Computed values

- Ag4Zn2InGa (space group Cmmm, #65), +1.5% uniaxial strain along [001], other dimensions held: HSE06 hybrid DFT calculated band gap 0.00 eV